{"compound": "Co2 Fe2 Pt3", "space_group": "C2/m, #12", "method": "optPBE-vdW", "density of states within about 0.2 eV of the Fermi energy [states/eV per atom]": 1.026, "spin polarisation of the electronic states near the Fermi level [%]": -53.71, "largest on-site spin moment [μB]": 2.725}
{"compound": "Nb1 O4 Sn1", "space_group": "Cmmm, #65", "method": "r2SCAN meta-GGA", "density of states within about 0.2 eV of the Fermi energy [states/eV per atom]": 0.253}
{"compound": "Pd2CuAl", "space_group": "P4/mmm", "method": "HSE06 hybrid DFT", "density of states within about 0.2 eV of the Fermi energy [states/eV per atom]": 0.165, "Fermi velocity averaged over the Fermi surface [10⁵ m/s]": 7.372}
{"compound": "tin diselenide", "space_group": "P6_3/mmc, #194", "method": "r2SCAN+rVV10", "density of states within about 0.2 eV of the Fermi energy [states/eV per atom]": 0.370}
{"compound": "Bi1 Zr1", "space_group": "P2_13, #198", "method": "mBEEF", "density of states within about 0.2 eV of the Fermi energy [states/eV per atom]": 0.473}
{"compound": "Ba1 Co1 Zn3", "space_group": "Pm-3m, #221", "method": "OFR2", "density of states within about 0.2 eV of the Fermi energy [states/eV per atom]": 0.499}
{"compound": "CoNi4Al5", "space_group": "P3m1", "system": "at 4 GPa", "method": "MS1", "density of states within about 0.2 eV of the Fermi energy [states/eV per atom]": 0.530, "spin polarisation of the electronic states near the Fermi level [%]": -19.90, "largest on-site spin moment [μB]": 1.491}
{"compound": "P1 S1 Sb2 Sc4", "space_group": "P4/mmm, #123", "method": "optB88-vdW", "density of states within about 0.2 eV of the Fermi energy [states/eV per atom]": 0.295}
{"compound": "Al4 Ir1 Ni2 Ru1", "space_group": "Pmm2, #25", "system": "+0.75% (001) biaxial strain", "method": "DFT (PBEsol)", "remark": "doubtful: the k-mesh, or the interpolation on it, may be too coarse", "density of states within about 0.2 eV of the Fermi energy [states/eV per atom]": 0.438}
{"compound": "Co1 Fe1 Ni4 Pt4", "space_group": "P4mm, #99", "method": "HSE06 hybrid DFT", "density of states within about 0.2 eV of the Fermi energy [states/eV per atom]": 0.361, "spin polarisation of the electronic states near the Fermi level [%]": -40.38, "largest on-site spin moment [μB]": 3.421}
{"compound": "Ag2 Au1 In1 La4", "space_group": "R-3m, #166", "method": "HSE06 hybrid DFT", "density of states within about 0.2 eV of the Fermi energy [states/eV per atom]": 0.571}
{"compound": "Ca2 Cu2 Mg3", "space_group": "C2/m, #12", "method": "DFT (PBEsol)", "density of states within about 0.2 eV of the Fermi energy [states/eV per atom]": 0.490}
{"compound": "Ag1 Co3 Nb1 Ta1", "space_group": "R3m, #160", "method": "MS1", "remark": "doubtful: the average over energy may be far from the value at the Fermi level itself, and can even change the other way", "density of states within about 0.2 eV of the Fermi energy [states/eV per atom]": 0.856}
{"compound": "La3Cu2Zn4", "space_group": "C2/m", "method": "HSE06 hybrid DFT", "density of states within about 0.2 eV of the Fermi energy [states/eV per atom]": 0.673}
{"compound": "iridium monosilicide", "space_group": "Pm-3m, #221", "method": "rMS-RPBEl", "density of states within about 0.2 eV of the Fermi energy [states/eV per atom]": 1.138, "Fermi velocity averaged over the Fermi surface [10⁵ m/s]": 3.254}
{"compound": "Hf1 N1 Sc1 Ti1", "space_group": "P-3m1, #164", "method": "DFT (PBEsol)", "density of states within about 0.2 eV of the Fermi energy [states/eV per atom]": 0.717, "G_VRH [GPa]": 60.38, "Hill-averaged Young's modulus [GPa]": 156.3, "C11 [GPa]": 249.9, "C12 [GPa]": 99.80, "C13 [GPa]": 55.16}
{"compound": "Heusler Ni2CuSn", "method": "DFT (PBEsol)", "density of states within about 0.2 eV of the Fermi energy [states/eV per atom]": 0.536, "Fermi velocity averaged over the Fermi surface [10⁵ m/s]": 6.251}
{"compound": "As3 Ga1 In3 P1", "space_group": "P4/mmm, #123", "system": "+1.2% (001) biaxial strain", "method": "PBEsol+D3(BJ)", "density of states within about 0.2 eV of the Fermi energy [states/eV per atom]": 0.571}
{"compound": "Ir1 Sn2", "space_group": "Fm-3m, #225", "method": "v2-sregTM", "density of states within about 0.2 eV of the Fermi energy [states/eV per atom]": 0.433, "Fermi velocity averaged over the Fermi surface [10⁵ m/s]": 7.683}
{"compound": "Mo1 Se2 Ta2 Te4", "space_group": "P3m1, #156", "method": "DFT-LDA", "density of states within about 0.2 eV of the Fermi energy [states/eV per atom]": 0.747}
{"compound": "B2 Ce1 Co3", "space_group": "P6/mmm, #191", "system": "+2% (0001) biaxial strain", "method": "r2SCAN meta-GGA", "density of states within about 0.2 eV of the Fermi energy [states/eV per atom]": 0.588, "energy difference ΔE with respect to the unstrained lattice [meV/atom]": 7.902, "mean in-plane stress σ∥ (positive = tensile) [GPa]": 5.821}
{"compound": "Hf5P4", "space_group": "I4/m", "method": "HSE12s", "density of states within about 0.2 eV of the Fermi energy [states/eV per atom]": 0.445}
{"compound": "Cu4 Sc3", "space_group": "I4/mmm, #139", "system": "(001) in-plane biaxial strain of +1.6%, no out-of-plane cell relaxation", "method": "DFT (PBEsol)", "density of states within about 0.2 eV of the Fermi energy [states/eV per atom]": 0.752, "spin polarisation of the electronic states near the Fermi level [%]": 35.66, "largest on-site spin moment [μB]": 0.178, "energy difference ΔE with respect to the unstrained lattice [meV/atom]": 5.270, "mean in-plane stress σ∥ (positive = tensile) [GPa]": 3.132}
{"compound": "C1 Mo1 N1 Nb1", "space_group": "C2/m, #12", "method": "r2SCAN meta-GGA", "density of states within about 0.2 eV of the Fermi energy [states/eV per atom]": 0.447}
{"compound": "Co5 Lu1", "space_group": "P6/mmm, #191", "method": "DFT (PBEsol)", "density of states within about 0.2 eV of the Fermi energy [states/eV per atom]": 1.551, "spin polarisation of the electronic states near the Fermi level [%]": -76.32, "largest on-site spin moment [μB]": 1.477}
{"compound": "Co4 Sn1 Zn3", "space_group": "I4/mmm, #139", "system": "in the Rh4Zn3Sn lattice", "method": "HSE06 hybrid DFT", "density of states within about 0.2 eV of the Fermi energy [states/eV per atom]": 0.318}
{"compound": "Co3 Ru1 Sc4", "space_group": "P4/mmm, #123", "method": "r2SCAN meta-GGA", "remark": "doubtful: the k-mesh, or the interpolation on it, may be too coarse", "density of states within about 0.2 eV of the Fermi energy [states/eV per atom]": 0.311}
{"compound": "ScZrP2", "space_group": "P4/mmm", "method": "OFR2", "density of states within about 0.2 eV of the Fermi energy [states/eV per atom]": 0.340, "Fermi velocity averaged over the Fermi surface [10⁵ m/s]": 7.024}
{"compound": "ZrPt3Ge4", "space_group": "Pm", "system": "on the lattice of ZrNi3Ge4", "method": "optPBE-vdW", "density of states within about 0.2 eV of the Fermi energy [states/eV per atom]": 0.391}
{"compound": "Fe1 Mn2 Ni1", "space_group": "P2/m, #10", "system": "in the FePd2Ni lattice", "method": "AM05", "density of states within about 0.2 eV of the Fermi energy [states/eV per atom]": 1.677, "Fermi velocity averaged over the Fermi surface [10⁵ m/s]": 1.835, "spin polarisation of the electronic states near the Fermi level [%]": -12.80, "largest on-site spin moment [μB]": 2.960}
{"compound": "Ca6 Cd2 N1", "space_group": "Fm-3m, #225", "system": "-0.5% (111) biaxial strain", "method": "BEEF-vdW", "density of states within about 0.2 eV of the Fermi energy [states/eV per atom]": 0.812, "energy difference ΔE with respect to the unstrained lattice [meV/atom]": 0.353, "mean in-plane stress σ∥ (positive = tensile) [GPa]": -0.342}
{"compound": "Al6 Cu1 Ir3", "space_group": "P3m1, #156", "system": "in the Ni3CuAl6 lattice", "method": "DFT (PBEsol)", "density of states within about 0.2 eV of the Fermi energy [states/eV per atom]": 0.376}